ordered Hg₀.₈Zn₀.₂Se₀.₄Te₀.₆ [Imm2]; r2SCAN meta-GGA; largest Te–ligand distance in the first coordination shell: 2.824 angstrom
GaAlTe₃ [Cc], (100) biaxial strain, ε = -2%; HSE06 hybrid DFT; largest Te–ligand distance in the first coordination shell: 2.687 angstrom; ε⊥ (normal to the (100) plane): 0.669 %
Zn₂CdSeTe₂ [P2], uniaxial [010] strain of +1.2%; HSE06 hybrid DFT; largest Te–ligand distance in the first coordination shell: 2.851 angstrom; mean transverse normal strain: -0.404 %
ordered BaPdTe₀.₇₅Se₀.₂₅ [Imm2], (010) biaxial strain, ε = +2%; r2SCAN meta-GGA; largest Te–ligand distance in the first coordination shell: 2.785 angstrom; ε⊥ (normal to the (010) plane): -1.519 %